a pair of neutral Rb and Lu atoms in vacuum (lowest electronic state found, head-on collision, by centre-of-mass energy) was studied in scalar-relativistic Hartree-Fock (remark: not checked against measurements), where its minimum interatomic separation R<sub>min</sub> in a collision at 1000 eV equals 0.683 angstrom and its minimum interatomic separation R<sub>min</sub> in a collision at 3000 eV equals 0.505 angstrom.
Within r²SCAN+rVV10, a gain peak (mostly the symmetric C-H stretch of CH3 bonded to N) in the infrared difference spectrum (after less before, reacting groups only, field normal to the surface, 20 cm-1 line width) of the step N-H* + HfCp(NMe2)3 → N-Hf(C5H5)(NMe2)2* + HNMe2 on β-Si<sub>3</sub>N<sub>4</sub>(0001) with NH<sub>2</sub> and NH coverages of 6.0 and 6.0 nm⁻² (1.5 nm² cell) (remark: not checked against measurements; the product may have lower forms) is found to have an integrated absorption intensity A gained per cell, as for one IR line of equal height of 130 km/mol.
Within r2SCAN meta-GGA, an In atom (bonded to 6 O; 3.54 Å from the defect) at an O vacancy holding two H (charge 0; as two H on metals; the missing O was bonded to 4 In and 1 Zn; nearest metals Zn at 1.7 Å, In at 2.4 Å, In at 2.6 Å, In at 2.7 Å and In at 2.7 Å) in amorphous In-Zn oxide (In:Zn = 5:1) (remark: not checked against measurements; a learned potential made the glass; with the core hole its sign may differ) is found to have an initial-state indium 1s core-electron binding energy minus its mean value in the film without defects of -0.50 eV and a defect-induced initial-state shift in the In 1s binding energy of the same atom of -0.10 eV.
Within ωB97X-D3(BJ), gaseous CuH2⁺ (singlet, rearranged, cation of: copper dihydride) is found to have a harmonic wavenumber of normal mode 1 of 3 in order of increasing frequency of 711 cm^-1, a harmonic wavenumber of normal mode 2 of 3 in order of increasing frequency of 1075 cm^-1 and a harmonic wavenumber of normal mode 3 of 3 in order of increasing frequency of 3892 cm^-1.